With HSE06-D3(BJ)//r²SCAN+rVV10 with a CCSD(T) cluster correction, we obtain for the etch step (*O)3Si(OSi(CH3)3) + HF(g) + HF(g) → (*O)2SiF(OSi(CH3)3) + *OH + HF(g) (HF breaking the Si-O back bond, with a second HF as the proton's relay) on a-SiO2 slab with a trimethylsilyloxy surface density of 2.1/nm² and a surface OH density of 2.1/nm² (at the Si that starts bonded to O at 1.60, O at 1.60, O at 1.66 and O at 1.66 Å, whose 1.66 Å bond breaks, 1.45 nm² cell) (remark: not checked against measurements; one patch of a glass that a learned potential made; one site of one small amorphous model; the reference surface relaxed to a lower form) an energy of co-adsorption of both molecules prior to reaction (exothermic negative) of -0.87 eV, a net energy change from isolated reactants to isolated products of -0.76 eV and a reaction energy ΔEr (free reactants to adsorbed products, desorption excluded) of -1.25 eV.

Calculations on the etch step (*GeH)(*Si)2Si(OH) + H2O(g) + H2O(g) → (*Si)2Si(OH)2 + *GeH2 + H2O(g) (H2O breaking the Si-Ge dimer bond, with a second H2O as the proton's relay) on Si0.5Ge0.5(100)(2×1) with two H per dimer (one on each atom) (at the Si that starts bonded to O at 1.66, Si at 2.35, Si at 2.36 and Ge at 2.47 Å, whose 2.47 Å bond breaks, 1.22 nm² cell) with RPBE//r²SCAN+rVV10 (remark: not checked against measurements; one random arrangement of the alloy) yield an energy of co-adsorption of both molecules prior to reaction (exothermic negative) of -0.36 eV, a net energy change from isolated reactants to isolated products of -0.34 eV, a reaction energy ΔEr (free reactants to adsorbed products, desorption excluded) of -0.31 eV and a desorption energy of the gas-phase product of -0.03 eV.

Calculations on the etch step (*N)SiF3 + HF(g) + HF(g) → *NH + HF(g) + SiF4(g) (HF breaking the last Si-N back bond, with a second HF as the proton's relay; once the site has reacted with 2 HF) on amorphous Si3N4 with surface concentrations [F] = 4.3 nm⁻² and [NH] = 4.3 nm⁻² (at the Si that starts bonded to F at 1.57, F at 1.57, F at 1.58 and N at 1.68 Å, whose 1.68 Å bond breaks, 1.16 nm² cell) with r²SCAN+rVV10 (remark: not checked against measurements; a proton is already shared or passed in the adsorbed state; one patch of a glass that a learned potential made; one site of one small amorphous model; the reference surface relaxed to a lower form; the surface is metastable, as it has a lower form) yield an energy of co-adsorption of both molecules prior to reaction (exothermic negative) of -1.53 eV.

Calculations on the etch step (*Ge)Ge(OH)3 + H2O(g) + NH3(g) → *GeH + Ge(OH)4(g) + NH3(g) (H2O breaking the last Ge-Ge back bond, with NH3 as the proton's relay; once the site has reacted with 2 H2O) on H-Ge(111) surface with each top Ge atom singly terminated (1.25 nm² cell) with r²SCAN+rVV10 (remark: not checked against measurements) yield an energy of co-adsorption of both molecules prior to reaction (exothermic negative) of -1.01 eV.

Calculations on the etch step (*NH)2(*O)Si(OH) + HF(g) + HF(g) → (*NH)2SiF(OH) + *OH + HF(g) (HF breaking the Si-O back bond, with a second HF as the proton's relay) on amorphous Si2N2O surface with 1.7 NH2/nm², 3.4 OH/nm² and 3.4 NH/nm² (at the Si that starts bonded to O at 1.62, O at 1.66, N at 1.70 and N at 1.73 Å, whose 1.66 Å bond breaks, 1.18 nm² cell) with rev-vdW-DF2//r²SCAN+rVV10 (remark: not checked against measurements; one patch of a glass that a learned potential made; one site of one small amorphous model; the surface is metastable, as it has a lower form) yield an energy of co-adsorption of both molecules prior to reaction (exothermic negative) of -1.70 eV and an overall reaction energy at the best site identified (reactants and products both separated) of -0.81 eV.

With rev-vdW-DF2//r²SCAN+rVV10, we obtain for the etch step *Zr + *OH + HF(g) + HF(g) → *Zr-F + HF(g) + H2O(g) (HF turning OH into H2O, with a second HF as the proton's relay) on hydroxylated monoclinic ZrO2(-111) with 2.3 terminal OH, 2.3 bridging OH and 2.3 H2O per nm² (1.33 nm² cell) (remark: not checked against measurements) an energy of co-adsorption of both molecules prior to reaction (exothermic negative) of -1.20 eV and a net energy change from isolated reactants to isolated products of -0.46 eV.

With HSE06-D3(BJ)//r²SCAN+rVV10 with a ωB97M-V cluster correction, we obtain for the etch step (*Si)(*SiH)Si(OH)2 + H2O(g) + NH3(g) → (*Si)Si(OH)3 + *SiH2 + NH3(g) (H2O breaking the Si-Si chain bond, with NH3 as the proton's relay; once the site has reacted with 1 H2O) on H-Si(110) surface with each top Si atom singly terminated (1.25 nm² cell) (remark: not checked against measurements) an energy of co-adsorption of both molecules prior to reaction (exothermic negative) of -0.89 eV.

With RPBE//r²SCAN+rVV10, we obtain for the reaction N-AlCl2* + NH3 + NH3 → N-AlCl(NH2)* + NH3·HCl (co-reactant's ligand exchange; following N-H* + AlCl3 → N-AlCl2* + HCl; the grafted Al is bonded to one N and two NH2 of the surface) on AlN(10-10) surface with one NH2 bonded to each topmost Al atom and one H to each topmost N atom (0.93 nm² cell) (remark: not checked against measurements) a co-adsorption energy, both molecules, before reaction (negative = bound) of 0.00 eV.